DFT results

| formula | system | functional | remark | work function [eV] |
|---|---|---|---|---|
| Hf1 Se4 Sn1 | sheet, at the lattice parameters of HfSnS4 | RPBE | - | 5.64 |
| Te2 V1 | sheet | DFT (r2SCAN) | - | 5.00 |
| Hf1 S1 Se3 Sn1 | sheet | revPBE | doubtful | 5.92 |
| ordered NbSe0.5Te1.5 | sheet | DFT (LDA) | - | 5.30 |
| ReSSe | sheet | DFT (LDA) | - | 4.50 |
| Mo1 Se4 Sn1 | sheet | hybrid DFT (HSE06) | doubtful: this k-mesh is coarse for a metal | 5.33 |
| S6 Sn1 Ta1 Ti1 | sheet, in-plane ε_xx = ε_yy = +3.6% | DFT (r2SCAN) | doubtful | 6.00 |
| CuO | sheet | DFT (r2SCAN) | - | 4.85 |
| S2 Ta1 Te2 W1 | sheet | DFT (PBEsol) | doubtful | 4.80 |
| Sb1 Te2 | sheet | DFT (PBE) | - | 5.12 |
| Hf1 S2 Se2 Sn1 | sheet, uniaxially strained in-plane by +0.8%, normal to a shortest lattice vector | DFT (PBE) | doubtful | 6.01 |
| Mo2 Nb2 Se3 Te5 | sheet | DFT (PBEsol) | doubtful | 4.77 |